r2SCAN meta-GGA run on unsaturated Si bond with three Si back-bonds near the SiO2/Si0.75Ge0.25(001) interface, Si0.75Ge0.25 being strained to Si, 0.8 Å into the Si0.75Ge0.25 from interface 2, total charge +1, reaction: Si-H → bare Si + H on a nearby anion (remark: one path at one site in one model; the same calculation in HSE06 missed its lab check) finished: TS energy w.r.t. neutral passivated site + h⁺ at E_VBM(Si0.75Ge0.25) = 2.42 eV, E_final (ref. neutral passivated site + h⁺ at the Si0.75Ge0.25 VBM) = 2.42 eV